Simulation summary

crystal & space group & system & method & nearest-neighbour In–Te distance, charge state +1 [Å] & In displacement from the ideal lattice site, charge state +1 [Å] \\
\hline
zinc-blende CdTe & F-43m & In on Cd's site & DD-RSH-CAM & 2.80 & 0.00 \\